DFT results

Crystal  System  Method  Remark  Core-level Mo 3d5/2 binding energy (from the Fermi level, calibrated to one measured line) [eV]  Core-level Mo 3d5/2 binding-energy shift (relative to the substrate's own line) [eV]  Initial-state part of the Mo 3d5/2 shift (relative to the substrate's own line) [eV]  Final-state (screening) part of the Mo 3d5/2 shift (relative to the substrate's own line) [eV]
bare Mo(110) surface  surface Mo atom (bonded to 10 Mo, and to 2 C of the adsorbate; 0.2 Å above the adsorbate-free surface's top heavy atom; one of 2 alike) beside intact adsorbed tricarbonyl(2,3-dimethylbutadiene)ruthenium, surface coverage 0.89 nm⁻²  r²SCAN ΔSCF on r²SCAN+rVV10 geometries  its lab check passed, but had no case like this; at best metastable, as a reacted form is lower  227.93  0.03  0.17  -0.14